Relaxed structures from a DFT study of N on O's site near the interface of amorphous HfO2 on amorphous InGa3Zn2O8

They can include metastable forms and reference structures, such as a clean host or a free molecule. Learned potentials proposed many of the starting structures, and made any amorphous part.

A periodic cell (Ga30Hf40In10NO159Zn20, charge +1), relaxed in r2SCAN:
260
Lattice="11 0 0 0 11 0 0 0 25.96" pbc="T T T"
O 6.301 8.381 0.004
Ga 0.863 4.794 0.257
O 0.652 1.324 0.356
Ga 1.839 9.346 0.558
O 4.533 5.722 0.73
O 4.293 10.982 0.656
O 0.513 8.083 0.843
O 3.478 8.453 0.902
Zn 4.799 1.877 0.999
O 10.305 5.816 0.961
In 9.707 2.45 1.063
O 7.721 9.945 1.324
Zn 7.309 0.839 1.731
O 1.873 5.53 1.685
O 7.197 5.868 1.712
Zn 7.094 7.973 1.789
In 9.828 9.791 1.794
O 1.106 10.389 1.925
Ga 1.443 1.33 2.095
Zn 5.748 4.571 2.085
Ga 4.539 9.789 2.101
O 3.199 2.051 2.173
O 6.248 2.63 2.151
O 0.633 3.101 2.302
Ga 0.554 6.794 2.277
O 9.04 7.762 2.322
O 9.386 0.852 2.4
O 8.905 3.73 2.547
Ga 8.91 5.619 2.547
In 3.516 6.782 2.466
Zn 2.7 3.861 2.705
O 5.277 8.094 2.855
O 5.803 0.075 2.977
O 1.769 7.876 3.144
O 4.297 4.921 3.386
O 3.398 10.195 3.491
Zn 7.562 2.893 3.647
O 10.617 5.834 3.56
Zn 4.085 1.044 3.729
Ga 1.557 9.693 3.707
Ga 0.221 4.11 3.83
O 10.357 9.649 3.923
O 1.234 0.837 4.018
O 8.196 6.044 4.313
In 10.133 0.825 4.404
In 9.084 7.966 4.465
Ga 6.775 10.685 4.475
O 1.941 4.313 4.558
Ga 5.517 7.879 4.715
O 7.138 8.924 4.69
O 8.049 1.04 4.829
O 3.582 6.948 4.857
O 10.301 3.002 4.963
O 3.733 2.104 5.244
O 6.712 3.53 5.223
Ga 3.517 5.088 5.161
O 1.688 9.344 5.55
Ga 7.29 5.2 5.645
O 5.977 6.47 5.774
O 5.888 0.378 5.946
In 1.933 1.417 5.983
Ga 2.864 8.099 6.085
Zn 5.084 2.97 6.271
O 4.665 8.775 6.343
O 10.881 0.332 6.38
O 9.745 7.976 6.417
Ga 7.471 1.347 6.639
Zn 0.097 9.309 6.622
Ga 10.423 3.534 6.712
O 4.106 4.611 6.852
Ga 4.794 10.482 7.093
O 10.628 5.278 7.174
O 3.081 0.123 7.317
O 0.988 2.723 7.327
O 9.038 2.427 7.389
O 8.026 5.237 7.363
Zn 5.723 7.319 7.444
Ga 9.196 6.683 7.597
O 8.254 10.861 7.612
O 6.384 2.417 7.684
O 2.174 7.466 7.657
Ga 9.886 0.71 7.863
Zn 1.082 5.901 8.134
O 7.459 7.775 8.259
O 0.545 9.762 8.526
O 5.769 10.548 8.669
Ga 4.294 4.716 8.782
Ga 7.497 9.568 8.821
Ga 2.247 10.42 8.801
In 7.775 3.609 8.884
O 4.643 6.762 8.946
O 3.989 2.906 9.132
O 10.306 7.055 9.141
Zn 5.526 1.578 9.184
Zn 0.944 2.36 9.156
Ga 2.928 7.506 9.41
O 10.295 1.191 9.542
O 2.467 5.564 9.525
O 3.526 9.309 9.549
O 6.094 4.7 9.577
O 1.992 0.807 9.938
Ga 10.823 8.808 9.944
O 9.045 9.632 10.027
O 9.264 4.259 10.204
In 6.453 6.691 10.179
O 7.575 1.9 10.34
O 6.487 8.953 10.51
Ga 9.703 5.998 10.576
O 1.435 7.899 10.602
Ga 4.919 10.008 10.66
Ga 8.997 0.731 10.804
O 1.252 3.309 10.751
O 4.949 0.901 10.953
In 3.235 2.232 10.983
O 8.326 7.033 11.116
Ga 1.953 5.058 11.296
Zn 0.92 0.392 11.501
O 3.536 4.165 11.73
O 0.094 5.486 11.673
Ga 7.983 8.851 11.698
O 0.111 9.631 11.817
Zn 6.401 2.021 11.898
In 10.384 3.359 11.872
O 5.42 6.516 11.976
O 10.323 1.335 12.179
O 4.472 9.398 12.348
N 8.282 10.697 12.258
Ga 1.104 8.099 12.508
O 2.453 1.023 12.639
Ga 4.973 4.888 12.569
O 2.105 6.413 12.837
O 7.193 0.427 12.917
O 5.882 3.378 13.149
Zn 5.648 8.051 13.193
Zn 9.938 10.483 13.316
O 7.541 8.293 13.404
O 1.042 3.597 13.455
O 10.586 7.444 13.464
Zn 3.358 10.335 13.478
O 9.486 4.306 13.592
Hf 0.184 5.507 13.854
O 2.082 8.705 14.102
Hf 1.897 2.043 14.327
O 4.25 5.25 14.292
Zn 8.933 7.581 14.512
Hf 3.132 6.914 14.677
Hf 7.016 0.704 14.877
O 0.061 10.533 14.85
O 4.915 7.812 14.974
O 2.86 0.125 15.157
O 5.297 1.74 15.261
O 8.497 2.139 15.315
Hf 5.142 3.732 15.275
O 1.601 5.705 15.329
O 3.029 3.088 15.549
Hf 8.746 4.171 15.545
O 6.91 4.851 15.53
O 5.695 10.28 15.455
O 8.464 10.536 15.475
O 9.999 5.83 15.581
O 0.673 1.834 15.861
Hf 1.338 9.461 16.042
Hf 9.892 0.785 16.157
O 7.967 7.678 16.193
Hf 6.177 8.57 16.459
Hf 4.299 0.281 16.64
O 2.636 7.774 16.563
O 10.924 8.041 16.661
O 10.964 3.974 17.005
Hf 0.573 6.102 17.036
Hf 1.79 3.007 17.279
O 5.252 3.96 17.25
O 8.396 4.247 17.572
O 5.398 7.064 17.601
O 10.301 10.329 17.552
O 2.364 10.352 17.574
O 5.935 1.057 17.688
Hf 9.101 8.444 17.777
O 4.838 9.614 17.826
O 9.434 1.735 17.914
O 3.441 1.812 17.926
Hf 6.767 5.487 17.868
O 2.125 4.883 18.002
O 7.428 9.562 17.981
Hf 3.586 7.982 18.429
O 0.965 1.766 18.694
O 8.161 6.789 18.696
Hf 9.979 3.587 18.812
Hf 5.24 2.722 18.877
O 10.67 5.723 18.851
O 1.594 7.52 18.981
Hf 10.093 0.392 19.29
Hf 6.473 10.901 19.32
Hf 2.602 0.47 19.41
O 6.096 4.651 19.533
O 10.08 8.363 19.562
O 3.775 6.388 19.687
O 6.917 2.002 19.843
Hf 1.718 5.615 19.932
O 4.589 0.859 20.011
O 3.21 9.382 20.027
O 0.792 10.663 20.132
O 8.781 4.463 20.173
O 8.388 10.745 20.153
O 0.668 3.903 20.267
Hf 9.399 6.428 20.418
O 9.817 2.056 20.489
O 4.138 3.376 20.462
Hf 0.904 8.689 20.573
O 6.136 9.71 20.986
O 2.306 1.59 21.17
Hf 4.699 5.264 21.221
Hf 7.592 3.237 21.303
O 0.363 6.72 21.27
O 8.04 7.644 21.327
Hf 0.51 2.348 21.535
O 2.608 5.518 21.751
Hf 4.333 8.998 21.863
O 10.287 9.434 21.947
Hf 8.12 9.573 21.854
O 6.598 4.855 22.036
O 5.269 7.14 22.008
Hf 4.172 1.976 22.054
O 2.279 8.358 22.134
O 9.096 5.624 22.408
O 6.188 2.106 22.504
O 4.159 10.918 22.509
O 4.214 3.953 22.93
Hf 7.23 6.628 22.944
O 8.659 2.813 22.969
O 0.446 3.509 23.125
Hf 1.618 6.686 23.107
O 0.408 0.935 23.224
O 7.245 8.651 23.527
O 8.692 10.731 23.497
Hf 10.689 10.132 23.763
Hf 9.612 4.397 23.914
O 3.166 1.687 24.027
O 0.331 8.162 23.966
O 4.29 8.891 23.996
Hf 7.086 2.172 24.408
O 3.116 6.342 24.402
O 0.317 5.76 24.54
O 5.813 5.945 24.477
Hf 3.918 10.827 24.559
O 6.058 0.274 24.652
Hf 1.258 2.179 24.651
O 8.535 6.447 24.695
Hf 4.138 4.467 24.825
O 1.913 10.246 24.93
O 8.031 3.868 25.137
Hf 7.507 9.957 25.166
O 5.417 2.977 25.403
Hf 10.203 7.326 25.41
Hf 4.656 7.443 25.36
O 10.669 3.473 25.514
O 2.327 3.806 25.488
O 9.613 9.386 25.502
Zn 7.205 5.453 25.826
O 8.184 1.221 25.867

A periodic cell (Ga30Hf40In10NO159Zn20, charge +3, net moment 2 μB), relaxed in r2SCAN:
260
Lattice="11 0 0 0 11 0 0 0 25.96" pbc="T T T"
Ga 0.89 4.87 0.213
O 0.656 1.41 0.436
Ga 1.877 9.368 0.558
O 4.43 10.927 0.633
O 4.582 5.71 0.736
O 0.514 8.138 0.87
O 3.498 8.44 0.89
Zn 4.92 1.823 0.964
In 9.7 2.423 1.007
O 10.346 5.849 0.957
O 7.779 9.916 1.335
O 1.918 5.622 1.619
O 7.259 5.834 1.733
Zn 7.378 0.797 1.789
Zn 7.17 7.94 1.77
In 9.876 9.764 1.822
O 1.144 10.407 1.923
Ga 1.496 1.34 2.142
O 3.286 1.974 2.078
Zn 5.805 4.538 2.054
Ga 4.627 9.771 2.098
O 6.3 2.609 2.173
Zn 2.797 3.86 2.254
Ga 0.576 6.825 2.288
O 9.447 0.838 2.4
In 3.561 6.808 2.438
O 9.097 7.725 2.359
O 0.918 3.189 2.485
O 8.965 3.685 2.495
Ga 8.993 5.561 2.557
O 5.376 8.089 2.8
O 5.87 0.051 3.005
O 1.799 7.876 3.189
O 4.221 4.776 3.284
O 3.454 10.182 3.459
Zn 7.649 2.878 3.637
O 10.706 5.802 3.565
Zn 4.148 1.042 3.678
Ga 1.604 9.713 3.684
O 1.261 0.79 4.03
Ga 0.454 4.166 3.998
O 10.387 9.612 3.955
O 8.294 5.945 4.342
In 10.163 0.778 4.416
In 9.133 7.9 4.497
Ga 6.8 10.637 4.525
O 3.783 6.921 4.682
Ga 5.622 7.822 4.665
O 7.207 8.884 4.722
O 8.081 0.995 4.817
O 10.382 2.966 4.926
Ga 3.688 5.031 5.067
O 3.709 2.122 5.159
O 1.874 4.65 5.157
O 6.873 3.416 5.308
O 1.775 9.397 5.532
Ga 7.392 5.139 5.703
O 6.069 6.404 5.739
Ga 2.938 8.066 5.856
O 5.873 0.363 5.968
In 1.989 1.297 5.977
Zn 5.112 2.829 6.23
O 4.714 8.741 6.282
O 10.881 0.223 6.424
O 9.793 7.857 6.465
Ga 7.458 1.442 6.566
Zn 0.167 9.19 6.575
Ga 10.426 3.391 6.696
O 4.256 4.514 6.754
Zn 1.718 5.176 7.124
Ga 4.798 10.411 7.11
O 10.78 5.085 7.223
O 3.114 0.108 7.338
O 1.032 2.626 7.285
O 2.227 7.172 7.263
O 9.03 2.37 7.395
O 8.109 5.255 7.436
Zn 5.788 7.287 7.385
O 8.171 10.832 7.518
Ga 9.564 6.429 7.584
O 6.371 2.372 7.724
Ga 9.803 0.611 7.833
O 7.186 7.893 8.545
O 0.637 9.434 8.505
Ga 4.342 4.501 8.701
O 4.675 6.583 8.795
Ga 7.401 9.675 8.752
Ga 2.234 10.329 8.76
O 5.682 10.485 8.782
In 7.735 3.591 8.915
O 2.527 5.087 8.934
Ga 2.982 7.236 8.968
Zn 0.802 2.163 9.083
O 4.01 2.713 9.154
Zn 5.523 1.485 9.265
O 10.06 7 9.313
O 3.478 9.111 9.348
O 10.162 1.04 9.538
O 6.05 4.603 9.616
O 1.865 0.669 9.923
Ga 0.339 8.235 9.856
In 6.303 6.636 10.193
O 9.147 4.149 10.346
O 1.726 7.082 10.313
O 8.492 9.939 10.272
O 7.363 1.903 10.395
O 1.018 3.217 10.61
Ga 1.705 5.081 10.654
Ga 9.542 5.89 10.747
Ga 4.67 9.937 10.654
Ga 8.761 0.739 10.778
In 3.038 2.205 10.947
O 4.773 0.819 11.059
O 6.139 8.826 11.162
O 8.126 6.896 11.282
O 0.416 9.243 11.45
Zn 0.71 0.195 11.451
O 3.156 4.276 11.544
Ga 7.957 8.721 11.605
O 0.096 5.442 11.658
Zn 6.075 2.198 11.886
O 5.209 6.468 11.927
In 10.349 3.222 11.952
O 10.024 1.045 12.186
O 3.739 9.31 12.154
Ga 4.487 4.971 12.537
N 7.534 0.207 12.619
O 2.174 1.046 12.601
Ga 1.127 8.157 12.759
Zn 5.154 8.138 12.852
O 2.107 6.606 13.042
O 5.438 3.482 13.096
O 8.458 8.969 13.296
O 6.937 1.027 13.375
Zn 3.134 10.44 13.449
O 0.926 3.485 13.473
O 10.621 7.367 13.495
O 9.464 4.34 13.558
Zn 9.501 10.519 13.659
Hf 0.292 5.472 13.833
O 4.126 5.387 14.339
O 1.959 8.841 14.334
Hf 1.911 2.048 14.38
Zn 9.138 7.689 14.624
Hf 3.083 7.045 14.806
O 4.94 7.979 14.778
O 0.075 10.674 14.848
O 2.88 0.24 15.146
Hf 5.044 3.854 15.236
O 5.184 1.867 15.275
O 1.617 5.701 15.392
O 8.554 2.309 15.481
Hf 8.691 4.319 15.484
O 6.837 4.944 15.491
O 5.694 10.396 15.507
O 8.512 10.751 15.451
O 2.988 3.211 15.571
O 10.049 5.837 15.577
Hf 6.937 0.982 15.657
O 0.756 1.9 15.959
O 7.949 7.788 16.107
Hf 9.986 0.939 16.193
Hf 1.183 9.548 16.178
Hf 6.129 8.617 16.373
Hf 4.191 0.308 16.657
O 2.574 7.857 16.665
O 10.83 8.059 16.664
O 0.014 4.02 17.082
Hf 0.566 6.129 17.053
O 5.27 3.997 17.248
Hf 1.845 3.099 17.338
O 8.399 4.345 17.541
O 5.359 7.101 17.5
O 10.434 10.408 17.522
O 6.082 1.109 17.565
O 2.376 10.456 17.59
Hf 6.735 5.527 17.838
Hf 9.053 8.469 17.81
O 4.842 9.659 17.824
O 3.502 1.866 17.932
O 7.43 9.657 17.917
O 9.424 1.766 17.971
O 2.16 4.975 18.05
Hf 3.594 8.039 18.471
O 1.015 1.813 18.738
O 8.138 6.86 18.675
Hf 9.97 3.64 18.82
Hf 5.266 2.797 18.895
O 10.669 5.788 18.879
O 1.599 7.593 19.038
Hf 10.123 0.42 19.318
Hf 6.497 10.929 19.337
Hf 2.625 0.526 19.448
O 6.083 4.718 19.523
O 10.075 8.447 19.564
O 3.809 6.463 19.719
O 6.949 2.049 19.807
O 4.654 0.89 19.945
Hf 1.719 5.678 19.962
O 3.236 9.453 20.044
O 8.765 4.517 20.162
O 0.818 10.72 20.183
O 8.401 10.775 20.153
O 0.663 3.96 20.289
Hf 9.411 6.466 20.435
O 9.842 2.085 20.511
O 4.173 3.408 20.475
Hf 0.907 8.74 20.613
O 6.162 9.735 20.971
O 2.355 1.641 21.198
Hf 4.727 5.313 21.231
Hf 7.63 3.257 21.31
O 0.365 6.775 21.302
O 8.049 7.67 21.33
Hf 0.547 2.391 21.548
O 2.632 5.554 21.762
Hf 4.356 9.03 21.872
Hf 8.139 9.6 21.869
O 6.628 4.878 22.029
O 5.297 7.171 22.038
O 10.293 9.458 21.967
Hf 4.209 2.03 22.09
O 2.312 8.398 22.139
O 9.123 5.642 22.408
O 6.231 2.133 22.489
O 4.197 10.957 22.505
O 4.247 3.987 22.935
O 8.704 2.836 22.968
Hf 7.26 6.644 22.957
Hf 1.664 6.729 23.122
O 0.506 3.53 23.156
O 0.435 0.971 23.257
O 7.284 8.671 23.532
O 8.706 10.775 23.5
Hf 10.701 10.17 23.776
Hf 9.653 4.418 23.918
O 3.215 1.735 24.049
O 0.393 8.216 23.997
O 4.308 8.916 24.003
Hf 7.143 2.168 24.395
O 3.154 6.344 24.415
O 0.347 5.8 24.524
O 5.855 5.944 24.49
O 6.101 0.297 24.614
Hf 3.967 10.855 24.56
Hf 1.299 2.193 24.689
O 8.576 6.451 24.699
Hf 4.192 4.475 24.838
O 1.952 10.336 24.969
O 8.099 3.853 25.158
Hf 7.534 9.972 25.181
O 5.484 2.986 25.396
Hf 10.23 7.363 25.41
Hf 4.695 7.46 25.352
O 10.72 3.513 25.53
O 9.629 9.403 25.487
O 2.384 3.82 25.569
Zn 7.261 5.445 25.835
O 8.202 1.198 25.878
O 6.347 8.377 25.956

A periodic cell (Ga30Hf40In10NO159Zn20, charge -1), relaxed in r2SCAN:
260
Lattice="11 0 0 0 11 0 0 0 25.96" pbc="T T T"
O 6.255 8.403 0.018
Ga 0.865 4.846 0.171
O 0.644 1.336 0.39
Ga 1.801 9.363 0.549
O 4.512 5.742 0.737
O 4.274 10.984 0.659
O 0.478 8.096 0.843
O 10.268 5.833 0.936
O 3.429 8.451 0.909
Zn 4.774 1.88 0.982
In 9.757 2.433 1.102
O 7.702 9.962 1.308
Zn 7.294 0.85 1.703
O 1.824 5.51 1.66
O 7.173 5.849 1.699
Zn 7.069 7.964 1.78
In 9.792 9.795 1.816
O 1.056 10.37 1.946
Ga 1.414 1.286 2.143
O 6.224 2.609 2.131
Zn 5.706 4.563 2.07
Ga 4.496 9.763 2.087
O 3.166 2.023 2.182
Ga 0.502 6.77 2.259
O 9.009 7.77 2.335
O 0.598 3.029 2.39
O 9.352 0.846 2.467
O 8.894 3.716 2.547
Ga 8.886 5.604 2.523
In 3.465 6.755 2.462
Zn 2.628 3.838 2.697
O 5.224 8.068 2.858
O 5.77 0.045 2.971
O 1.709 7.843 3.149
O 4.24 4.89 3.372
O 10.584 5.793 3.55
O 3.348 10.152 3.483
Zn 7.556 2.847 3.622
Zn 4.059 0.997 3.709
Ga 1.507 9.648 3.737
Ga 0.164 4.068 3.893
O 10.311 9.622 3.97
O 1.177 0.743 4.073
O 8.166 6.034 4.281
In 10.086 0.776 4.508
In 9.06 7.933 4.491
Ga 6.743 10.631 4.457
O 1.899 4.282 4.555
Ga 5.442 7.862 4.716
O 7.098 8.866 4.681
O 8.013 0.961 4.917
O 3.468 6.889 4.872
O 10.238 2.949 5.02
O 6.589 3.541 5.082
Ga 3.473 5.039 5.168
O 3.673 1.966 5.262
Ga 7.212 5.167 5.545
O 1.623 9.299 5.597
O 5.882 6.405 5.71
O 5.858 0.219 5.959
In 1.909 1.206 6.031
Ga 2.76 8.004 6.141
Zn 5.056 2.88 6.174
O 4.58 8.666 6.344
O 9.743 7.879 6.447
O 10.816 0.305 6.553
Zn 0.02 9.293 6.703
Ga 7.445 1.085 6.756
Ga 10.447 3.379 6.795
O 4.071 4.507 6.843
Ga 4.759 10.351 7.123
O 10.552 5.132 7.246
O 1.062 2.634 7.304
O 7.948 5.16 7.256
Zn 5.656 7.191 7.42
O 3.05 10.99 7.397
O 9.08 2.296 7.537
O 6.304 2.299 7.561
Ga 9.121 6.595 7.617
O 2.05 7.395 7.717
O 8.313 10.725 7.74
Ga 9.908 0.617 8.2
O 7.404 7.613 8.202
Zn 0.927 5.848 8.282
O 0.431 9.773 8.645
O 5.801 10.387 8.615
In 7.694 3.581 8.662
Ga 4.194 4.636 8.789
O 4.543 6.62 8.885
Ga 7.472 9.382 8.854
Ga 2.216 10.302 8.904
Zn 1.764 2.62 9.021
Zn 5.465 1.511 9.187
O 3.769 2.835 9.155
O 10.233 6.851 9.186
Ga 2.853 7.354 9.473
O 6.008 4.593 9.585
O 2.369 5.42 9.6
O 3.484 9.143 9.568
O 1.959 0.744 9.968
O 9.91 0.995 10.01
Ga 10.739 8.666 10.012
O 7.181 2.023 10.058
O 8.963 9.232 10.051
In 6.316 6.613 10.206
O 8.87 4.151 10.404
O 6.423 8.796 10.48
O 1.355 7.801 10.619
O 1.109 3.098 10.748
Ga 9.565 5.853 10.662
Ga 4.876 9.86 10.681
O 4.839 0.685 10.796
Ga 8.287 0.905 11.031
Zn 0.483 0.434 11.129
In 3.298 1.965 11.229
O 8.153 6.834 11.162
Ga 1.815 4.748 11.416
Zn 7.189 3.474 11.502
O 3.517 3.995 11.71
O 10.982 5.311 11.679
Ga 7.95 8.772 11.715
O 5.005 6.679 11.838
O 0.081 9.579 11.825
In 10.224 3.14 12.038
N 7.95 10.601 12.308
O 4.508 9.365 12.399
O 8.297 2.163 12.489
Ga 4.685 5.067 12.541
Ga 1.099 8.053 12.525
O 10.881 1.234 12.799
O 2.734 0.909 12.925
O 6.229 4.17 12.93
O 2.11 6.32 12.863
Zn 9.839 10.468 13.097
Zn 5.656 8.027 13.19
O 1.222 3.673 13.3
O 10.567 7.368 13.409
O 7.545 8.062 13.391
Zn 3.436 10.215 13.635
O 9.653 4.261 13.799
Hf 0.26 5.502 13.875
Hf 7.405 0.77 14.119
Hf 1.429 1.851 14.111
O 2.068 8.63 14.1
O 4.337 5.242 14.406
Zn 8.86 7.294 14.546
O 5.677 2.029 14.672
Hf 3.168 6.908 14.727
O 8.93 10.643 14.856
Hf 5.847 4.03 14.996
O 4.894 7.949 14.982
O 0.657 0.032 15.194
O 8.41 2.127 15.345
O 6.112 10.613 15.281
O 1.681 5.614 15.393
O 2.885 2.34 15.505
O 3.356 10.524 15.546
O 0.121 2.459 15.623
O 7.421 5.051 15.581
O 10.125 5.919 15.652
Hf 9.268 3.989 15.828
Hf 9.943 0.855 16.106
Hf 4.581 1.006 16.089
Hf 1.552 9.509 16.139
O 7.929 7.816 16.198
Hf 6.169 8.851 16.419
O 2.669 7.649 16.617
O 10.998 8.128 16.689
O 5.443 3.948 16.979
Hf 1.803 3.029 17.132
Hf 0.723 6.243 17.09
O 0.007 4.156 17.169
O 5.473 7.185 17.542
O 10.174 10.384 17.511
O 5.937 1.211 17.592
O 8.479 4.284 17.717
Hf 6.899 5.648 17.741
Hf 9.15 8.504 17.724
O 9.504 1.843 17.898
O 3.505 1.927 17.889
O 7.522 9.726 17.867
O 2.208 10.059 17.899
O 2.237 4.832 18.038
O 4.976 9.701 17.958
Hf 3.683 8.098 18.421
O 1.044 1.74 18.471
O 8.26 6.86 18.693
Hf 5.292 2.872 18.757
Hf 10.046 3.656 18.931
O 10.774 5.797 18.94
O 1.656 7.526 18.999
Hf 10.069 0.415 19.246
Hf 6.405 10.942 19.188
Hf 2.687 0.508 19.286
O 6.088 4.799 19.373
O 10.139 8.464 19.545
O 3.842 6.488 19.682
O 6.922 2.116 19.774
Hf 1.786 5.626 19.92
O 4.635 0.934 19.978
O 3.257 9.43 20.105
O 8.353 10.817 20.115
O 0.787 10.808 20.174
O 0.75 3.885 20.316
O 8.864 4.545 20.301
O 4.221 3.451 20.419
Hf 9.468 6.527 20.446
O 9.875 2.08 20.465
Hf 0.978 8.788 20.512
O 6.138 9.753 20.918
O 2.377 1.614 21.106
Hf 4.755 5.338 21.144
Hf 7.6 3.261 21.273
O 0.408 6.809 21.287
O 8.056 7.703 21.329
Hf 0.571 2.276 21.526
O 2.666 5.595 21.745
Hf 8.087 9.647 21.8
Hf 4.376 9.052 21.855
O 10.264 9.488 21.929
Hf 4.223 2.01 21.971
O 6.641 4.915 21.967
O 5.295 7.186 22.016
O 2.283 8.45 22.158
O 6.234 2.137 22.499
O 9.134 5.744 22.516
O 4.241 10.968 22.52
O 8.71 2.796 22.915
O 4.246 3.965 22.888
Hf 7.228 6.692 22.951
O 0.495 3.466 23.12
Hf 1.632 6.771 23.067
O 0.433 0.93 23.23
O 7.147 8.735 23.472
O 8.657 10.768 23.489
Hf 10.654 10.153 23.737
Hf 9.679 4.348 23.834
O 3.173 1.714 24.014
O 0.328 8.21 23.971
O 4.261 8.922 24.017
Hf 7.111 2.209 24.4
O 3.092 6.351 24.409
O 0.301 5.789 24.502
O 5.781 5.963 24.462
Hf 3.928 10.861 24.552
O 6.075 0.32 24.702
Hf 1.281 2.165 24.668
Hf 4.142 4.476 24.765
O 8.416 6.699 24.768
O 8.024 3.971 25.001
O 1.919 10.305 24.953
Hf 7.487 9.944 25.139
O 5.429 3.007 25.399
Hf 10.179 7.356 25.387
Hf 4.616 7.452 25.358
O 10.671 3.489 25.517
O 2.33 3.818 25.465
O 9.595 9.428 25.496
Zn 7.206 5.503 25.797
O 8.219 1.32 25.888
